Relaxed structures from a DFT study of N on P's site at the P core of the 90° Shockley partial in InP (F-43m)

They can include metastable forms and reference structures, such as a clean host or a free molecule. Learned potentials proposed many of the starting structures, and made any amorphous part.

The defect in the dipole's cell (In288NP287, charge -2), relaxed in r2SCAN:
576
Lattice="20.4103 -20.5032 0.021 22.9027 20.5032 -0.0398 0 0 16.707" pbc="T T T"
P 21.22 -17.528 0.032
In 23.613 -16.667 0.027
P 16.276 -14.106 0.033
P 23.507 -14.109 0.014
In 18.691 -13.249 0.026
P 11.42 -10.688 0.039
P 18.673 -10.682 0.015
In 13.841 -9.81 0.015
In 21.088 -9.828 0.006
P 21.136 -7.265 0
In 30.663 -6.484 -0.004
In 8.952 -6.374 0.03
In 16.333 -6.396 0.003
P 37.588 -3.851 0.03
P 8.855 -3.816 0.03
In 3.958 -2.985 0.025
In 18.935 -2.985 -0.005
In 39.969 -2.983 0.012
P 39.66 -0.436 -0.004
In 1.12 0.419 0.027
In 8.194 0.407 0.045
P 36.861 2.923 0.02
In 39.265 3.825 0.009
In 17.381 3.911 -0.012
P 31.892 6.331 0.032
P 24.605 6.412 -0.013
P 17.441 6.454 -0.005
In 27.033 7.246 -0.005
In 34.319 7.22 0.022
In 19.832 7.296 -0.013
P 19.836 9.846 -0.002
P 27.057 9.811 -0.002
In 15.031 10.657 0.014
In 22.234 10.698 -0.009
In 29.477 10.671 0.015
P 29.442 13.237 -0.001
P 22.176 13.253 -0.007
In 17.347 14.11 0.009
In 24.581 14.1 -0.009
P 24.449 16.656 -0.017
In 32.99 -3.083 0.126
P 3.548 -0.445 0.084
In 37.181 0.336 0.081
In 31.894 3.738 0.078
P 14.983 13.197 0.066
In 14.546 0.605 0.195
P 33.65 -0.724 0.508
In 12.059 0.604 1.468
P 12.758 -3.72 1.938
In 12.673 -6.301 2.041
In 29.603 -3.054 2.023
P 29.993 -0.523 1.993
P 22.959 -0.431 2.041
In 25.414 0.423 1.963
P 11.429 3.048 2.015
P 25.723 2.974 2.043
In 28.193 3.777 2.04
In 6.758 3.894 2.041
In 13.786 3.964 2.038
In 9.068 7.286 2.028
P 17.619 -17.518 2.127
In 20.022 -16.662 2.121
P 19.913 -14.102 2.11
P 27.087 -14.063 2.07
In 15.025 -13.282 2.123
In 22.316 -13.25 2.102
P 15.038 -10.694 2.109
P 22.28 -10.691 2.093
P 29.452 -10.679 2.068
In 31.862 -9.877 2.072
In 10.218 -9.777 2.128
In 17.462 -9.827 2.105
In 24.678 -9.83 2.088
P 17.519 -7.257 2.104
P 24.709 -7.277 2.08
P 31.848 -7.347 2.069
P 10.233 -7.185 2.115
In 19.946 -6.404 2.091
In 27.111 -6.437 2.069
P 27.207 -3.885 2.057
P 5.22 -3.822 2.126
P 20.12 -3.843 2.087
In 22.555 -2.973 2.056
In 15.286 -2.923 2.064
In 36.469 -2.883 2.144
P 15.905 -0.433 2.116
In 18.279 0.43 2.1
In 40.86 0.427 2.072
P 4.397 2.973 2.089
P 18.509 2.988 2.075
In 35.578 3.652 2.137
In 20.904 3.859 2.073
P 35.517 6.281 2.099
P 21.004 6.417 2.077
P 28.257 6.357 2.069
P 13.834 6.5 2.063
In 30.693 7.209 2.127
In 16.242 7.283 2.08
In 23.41 7.277 2.076
P 16.236 9.825 2.096
P 23.435 9.837 2.082
P 30.71 9.8 2.1
In 18.623 10.693 2.082
In 25.849 10.688 2.085
P 18.565 13.242 2.084
P 25.809 13.251 2.084
In 20.955 14.1 2.08
In 28.225 14.12 2.089
P 20.81 16.648 2.064
In 23.201 17.506 2.066
P 22.867 20.055 2.068
In 34.215 -6.444 2.188
In 7.644 -2.919 2.155
P 36.024 -0.402 2.196
In 4.792 0.426 2.15
P 33.059 2.826 2.204
P 34.138 -3.919 2.261
P 7.248 -0.378 2.264
In 32.407 0.303 2.419
P 12.32 -0.416 3.857
In 28.83 0.401 4.028
P 30.635 -4.059 4.129
In 11.644 -2.883 4.095
P 26.435 -0.449 4.123
In 37.411 0.411 4.089
P 14.918 2.992 4.116
In 24.52 3.844 4.136
In 10.269 3.944 4.116
P 10.261 6.485 4.118
P 21.229 -17.523 4.21
In 23.627 -16.667 4.202
P 16.298 -14.088 4.206
P 23.51 -14.11 4.19
In 25.903 -13.253 4.176
In 18.709 -13.239 4.198
P 11.423 -10.69 4.209
P 18.682 -10.678 4.189
P 25.856 -10.701 4.172
In 28.253 -9.87 4.159
In 13.835 -9.774 4.186
In 21.094 -9.827 4.182
P 21.14 -7.269 4.176
P 28.248 -7.333 4.159
P 13.863 -7.185 4.162
In 30.659 -6.573 4.156
In 16.313 -6.363 4.188
In 23.546 -6.403 4.167
In 9.029 -6.244 4.205
P 37.688 -3.868 4.185
P 16.446 -3.798 4.191
P 23.691 -3.849 4.16
P 9.066 -3.636 4.212
In 3.927 -2.996 4.203
In 18.922 -2.966 4.173
In 26.1 -2.992 4.15
P 3.552 -0.45 4.195
P 19.365 -0.431 4.225
P 39.83 -0.437 4.222
In 1.143 0.427 4.183
In 14.714 0.416 4.191
In 21.797 0.433 4.157
P 29.371 2.922 4.166
P 22.094 2.986 4.152
P 36.911 2.963 4.224
P 7.88 3.105 4.152
In 17.31 3.842 4.152
In 39.307 3.852 4.18
P 31.893 6.31 4.232
P 17.404 6.401 4.167
P 24.622 6.409 4.154
In 34.319 7.216 4.176
In 12.656 7.305 4.16
In 19.799 7.266 4.161
In 27.05 7.253 4.155
P 12.64 9.841 4.161
P 19.816 9.822 4.167
P 27.084 9.829 4.165
In 15.044 10.653 4.188
In 22.216 10.684 4.168
In 29.506 10.718 4.177
P 15.018 13.188 4.221
P 22.164 13.239 4.169
P 29.508 13.303 4.17
In 17.385 14.096 4.181
In 24.568 14.091 4.169
P 24.425 16.645 4.163
In 19.646 17.518 4.177
In 31.887 3.708 4.287
In 32.943 -3.11 4.368
In 8.366 0.587 4.393
P 32.293 -0.627 5.011
In 10.851 0.593 5.659
P 30.229 -0.645 5.906
P 27.216 -3.896 6.247
In 29.618 -3.126 6.241
P 36.246 -0.465 6.188
In 25.345 0.451 6.229
P 11.436 3.044 6.18
P 18.485 2.983 6.243
P 25.696 2.995 6.24
In 20.892 3.846 6.232
In 28.151 3.823 6.23
In 13.821 3.88 6.223
P 13.829 6.439 6.241
P 20.998 6.408 6.245
In 9.07 7.284 6.219
In 23.406 7.266 6.238
P 17.631 -17.509 6.318
In 20.037 -16.654 6.306
P 19.917 -14.094 6.291
P 27.087 -14.065 6.278
In 15.076 -13.225 6.29
In 22.322 -13.247 6.281
P 15.056 -10.654 6.273
P 22.284 -10.687 6.273
P 29.454 -10.674 6.252
In 31.856 -9.857 6.276
In 10.218 -9.776 6.292
In 17.481 -9.813 6.276
In 24.682 -9.825 6.258
P 17.531 -7.251 6.263
P 24.714 -7.272 6.256
P 31.85 -7.321 6.268
P 10.231 -7.185 6.29
In 34.242 -6.492 6.33
In 19.956 -6.401 6.263
In 27.12 -6.447 6.253
In 12.67 -6.302 6.272
P 5.199 -3.85 6.281
P 20.123 -3.846 6.258
P 12.744 -3.715 6.275
In 22.556 -2.98 6.263
In 36.525 -3.013 6.276
In 7.61 -2.926 6.279
In 15.251 -2.907 6.297
P 7.002 -0.435 6.328
P 22.939 -0.438 6.253
In 4.631 0.42 6.32
In 18.119 0.437 6.296
In 40.963 0.451 6.289
P 4.387 2.98 6.278
In 35.676 3.838 6.3
In 6.759 3.887 6.268
P 28.242 6.391 6.257
P 35.563 6.405 6.279
In 30.678 7.24 6.289
In 16.227 7.264 6.256
P 16.233 9.811 6.274
P 23.431 9.826 6.251
P 30.704 9.822 6.271
In 18.626 10.672 6.26
In 25.846 10.673 6.25
P 18.581 13.22 6.263
P 25.8 13.235 6.253
In 20.968 14.092 6.268
In 28.214 14.099 6.251
P 20.835 16.643 6.275
In 23.224 17.512 6.269
P 22.962 20.069 6.281
P 34.192 -3.954 6.402
P 15.658 -0.368 6.412
P 33.252 2.918 6.398
In 33.914 0.428 6.712
P 10.581 -0.435 8.035
In 29.143 0.37 8.148
P 26.634 -0.434 8.236
P 25.878 -10.648 8.348
In 28.281 -9.807 8.335
P 28.311 -7.258 8.344
P 13.892 -7.23 8.338
In 23.556 -6.393 8.346
In 30.719 -6.42 8.347
P 16.482 -3.838 8.345
In 18.927 -2.983 8.342
In 11.271 -2.904 8.268
P 19.354 -0.448 8.336
In 21.755 0.449 8.316
In 37.374 0.388 8.266
P 29.408 2.926 8.297
P 7.939 2.985 8.335
P 22.069 2.997 8.329
P 15.004 3.116 8.33
In 10.297 3.904 8.28
In 17.38 3.91 8.337
In 24.491 3.864 8.32
P 24.599 6.42 8.337
P 10.257 6.453 8.302
P 17.442 6.452 8.342
In 12.65 7.29 8.329
In 19.833 7.294 8.338
In 27.026 7.255 8.341
P 27.054 9.819 8.348
In 22.237 10.692 8.346
P 29.44 13.241 8.348
P 21.238 -17.519 8.398
In 23.628 -16.655 8.387
P 16.286 -14.089 8.387
P 23.521 -14.095 8.371
In 18.705 -13.237 8.38
In 25.903 -13.196 8.351
P 11.416 -10.671 8.39
P 18.68 -10.673 8.37
In 13.841 -9.803 8.366
In 21.096 -9.82 8.362
P 21.144 -7.258 8.356
In 8.95 -6.371 8.381
In 16.331 -6.393 8.354
P 30.774 -3.865 8.416
P 37.656 -3.911 8.389
P 8.853 -3.814 8.382
P 23.746 -3.834 8.354
In 3.969 -2.988 8.39
In 26.178 -2.966 8.356
P 39.776 -0.449 8.356
In 1.175 0.432 8.435
In 8.192 0.408 8.401
P 36.895 2.934 8.387
In 31.888 3.753 8.421
In 39.303 3.85 8.368
P 31.888 6.342 8.38
In 34.31 7.244 8.362
P 12.63 9.837 8.352
P 19.837 9.844 8.35
In 15.037 10.642 8.365
In 29.475 10.676 8.359
P 15.003 13.184 8.405
P 22.183 13.246 8.357
In 17.387 14.051 8.354
In 24.588 14.096 8.351
P 24.461 16.651 8.355
In 19.615 17.495 8.363
P 3.586 -0.445 8.466
In 14.546 0.603 8.546
In 33.19 -3.087 8.562
P 33.938 -0.619 9.186
In 12.06 0.601 9.821
P 35.961 -0.614 10.163
P 12.754 -3.719 10.29
P 30.024 -0.597 10.315
In 25.376 0.443 10.316
P 27.092 -14.05 10.426
P 22.291 -10.683 10.448
P 29.449 -10.662 10.423
In 24.691 -9.821 10.442
P 24.72 -7.267 10.433
In 19.94 -6.404 10.442
In 27.118 -6.424 10.431
In 12.671 -6.299 10.394
P 20.097 -3.843 10.44
In 22.522 -2.966 10.409
In 15.281 -2.924 10.414
P 22.933 -0.425 10.393
P 4.406 2.979 10.45
P 11.43 3.045 10.369
P 18.508 2.989 10.427
P 25.707 2.989 10.395
In 28.172 3.803 10.396
In 6.765 3.905 10.398
In 20.901 3.863 10.427
In 13.789 3.955 10.395
P 35.506 6.309 10.441
P 21.003 6.421 10.432
P 28.246 6.376 10.421
P 13.841 6.49 10.426
In 9.072 7.299 10.384
In 16.249 7.274 10.434
In 23.409 7.279 10.432
P 16.244 9.815 10.448
P 23.436 9.837 10.44
P 30.706 9.816 10.448
In 18.632 10.679 10.443
In 25.85 10.688 10.44
P 25.813 13.25 10.444
In 20.963 14.091 10.446
In 28.23 14.118 10.446
In 23.213 17.508 10.438
P 22.858 20.058 10.447
P 17.636 -17.509 10.489
In 20.042 -16.65 10.484
P 19.918 -14.093 10.467
In 15.027 -13.275 10.474
In 22.323 -13.241 10.458
P 15.034 -10.69 10.461
In 10.215 -9.768 10.482
In 17.46 -9.826 10.458
In 31.838 -9.823 10.459
P 17.514 -7.257 10.456
P 31.805 -7.274 10.476
P 10.231 -7.179 10.469
In 34.219 -6.545 10.535
P 27.309 -3.878 10.456
P 5.228 -3.824 10.488
In 36.457 -3.123 10.5
In 7.65 -2.92 10.514
P 15.904 -0.435 10.469
In 4.813 0.433 10.528
In 18.276 0.432 10.454
In 40.857 0.441 10.468
In 35.546 3.702 10.454
In 30.68 7.232 10.467
P 18.574 13.229 10.457
P 20.823 16.643 10.452
P 7.263 -0.378 10.627
P 33.027 2.867 10.566
P 34.092 -4.021 10.71
In 29.767 -3.185 10.672
In 32.311 0.389 10.877
P 12.323 -0.417 12.212
In 28.813 0.402 12.317
P 26.42 -0.452 12.449
P 23.523 -14.094 12.545
In 25.917 -13.224 12.531
P 18.673 -10.691 12.541
P 25.888 -10.665 12.526
In 13.832 -9.774 12.541
In 21.086 -9.836 12.533
In 28.29 -9.806 12.516
P 21.131 -7.276 12.525
P 28.307 -7.252 12.513
P 13.86 -7.186 12.515
In 16.309 -6.365 12.542
In 23.535 -6.407 12.514
In 30.655 -6.248 12.516
N 30.657 -4.041 12.51
P 23.667 -3.852 12.5
P 16.433 -3.799 12.545
In 18.903 -2.963 12.526
In 26.069 -3.001 12.478
In 11.647 -2.884 12.451
P 39.558 -0.437 12.471
In 14.718 0.409 12.547
In 21.789 0.438 12.517
In 37.064 0.406 12.467
P 29.352 2.922 12.504
P 14.924 2.984 12.47
P 22.089 2.99 12.507
P 36.848 2.962 12.529
P 7.885 3.106 12.506
In 17.314 3.841 12.509
In 39.283 3.827 12.523
In 10.273 3.944 12.47
In 24.512 3.85 12.494
P 17.409 6.399 12.524
P 24.62 6.414 12.511
P 10.261 6.485 12.47
In 34.311 7.224 12.536
In 12.653 7.308 12.512
In 19.803 7.266 12.522
In 27.046 7.261 12.514
P 12.638 9.846 12.511
P 19.819 9.822 12.534
P 27.084 9.834 12.522
In 15.053 10.625 12.545
In 22.219 10.682 12.529
In 29.506 10.719 12.535
P 22.166 13.238 12.536
P 29.512 13.303 12.527
In 17.371 14.069 12.55
In 24.57 14.09 12.529
P 24.431 16.646 12.53
In 19.597 17.524 12.525
P 21.241 -17.516 12.57
In 23.638 -16.653 12.56
P 16.273 -14.11 12.557
In 18.691 -13.254 12.552
P 11.42 -10.686 12.561
In 9.032 -6.245 12.563
P 37.65 -3.883 12.598
P 9.071 -3.637 12.57
In 3.933 -2.994 12.564
P 3.543 -0.449 12.557
P 19.359 -0.43 12.581
In 1.132 0.43 12.558
In 31.843 3.772 12.637
P 31.874 6.353 12.577
P 15.013 13.153 12.588
In 32.695 -3.258 12.727
In 8.376 0.589 12.754
P 32.182 -0.725 13.257
In 10.858 0.594 14.017
P 30.144 -0.738 14.173
In 29.655 -3.274 14.318
P 27.222 -3.927 14.531
P 11.44 3.045 14.534
P 19.9 -14.109 14.642
P 27.087 -14.062 14.63
In 22.307 -13.258 14.632
In 15.061 -13.241 14.648
P 15.049 -10.667 14.625
P 22.273 -10.698 14.623
P 29.447 -10.672 14.604
In 17.473 -9.821 14.629
In 24.672 -9.839 14.608
In 31.831 -9.812 14.593
P 17.526 -7.258 14.616
P 24.689 -7.288 14.604
P 31.799 -7.267 14.574
P 10.233 -7.189 14.647
In 27.089 -6.47 14.593
In 19.949 -6.406 14.615
In 12.671 -6.304 14.629
P 5.204 -3.853 14.637
P 20.106 -3.85 14.605
P 12.745 -3.717 14.632
In 22.532 -2.979 14.602
In 36.378 -2.994 14.641
In 7.614 -2.926 14.634
P 36.045 -0.455 14.596
P 22.948 -0.44 14.601
In 25.36 0.447 14.577
In 40.773 0.419 14.589
P 4.391 2.982 14.632
P 18.486 2.983 14.602
P 25.694 2.992 14.591
In 20.894 3.845 14.593
In 28.146 3.822 14.583
In 6.762 3.89 14.62
In 13.826 3.876 14.574
P 13.835 6.433 14.583
P 21 6.406 14.605
P 28.242 6.389 14.609
P 35.549 6.381 14.625
In 9.07 7.287 14.567
In 16.232 7.263 14.614
In 23.409 7.264 14.6
P 16.236 9.809 14.639
P 23.434 9.824 14.611
P 30.704 9.825 14.63
In 18.622 10.683 14.622
In 25.848 10.672 14.61
P 18.564 13.234 14.641
P 25.803 13.233 14.611
In 20.95 14.108 14.618
In 28.217 14.096 14.608
P 20.803 16.663 14.618
In 23.196 17.523 14.612
P 22.83 20.073 14.591
P 17.598 -17.521 14.655
In 20.011 -16.671 14.651
In 10.221 -9.781 14.652
In 34.215 -6.525 14.692
P 34.068 -4.01 14.717
In 15.251 -2.908 14.657
P 7.004 -0.436 14.68
In 4.635 0.422 14.672
In 18.122 0.436 14.657
P 33.185 2.933 14.703
In 35.62 3.804 14.656
In 30.675 7.246 14.659
P 15.66 -0.37 14.771
In 33.615 0.41 15.023
P 10.584 -0.436 16.39
In 29.182 0.349 16.474
P 30.638 -3.96 16.591
In 26.162 -2.976 16.641
In 11.273 -2.905 16.624
P 26.656 -0.449 16.575
P 29.415 2.913 16.628
In 10.298 3.905 16.631
P 10.257 6.452 16.65
In 25.889 -13.216 16.705
P 25.855 -10.672 16.701
In 28.257 -9.844 16.693
P 28.261 -7.306 16.688
P 13.894 -7.235 16.693
In 23.547 -6.4 16.698
P 16.487 -3.84 16.702
P 23.732 -3.842 16.672
P 19.365 -0.45 16.692
In 21.772 0.44 16.673
P 7.941 2.984 16.685
P 22.075 2.99 16.686
P 15.005 3.118 16.685
In 24.499 3.854 16.681
In 12.65 7.291 16.66
P 12.629 9.836 16.652
